Simulation summary

With PBE+D3(BJ), we obtain for Bi2Sc2Se3Te3 (space group Cm) (at 1.5 GPa) a cell volume per atom of 27 Å³ per atom. Calculations on Ba3FeVO7 (space group I4mm) with r2SCAN yield a net magnetization of 0.0 Bohr magnetons per atom.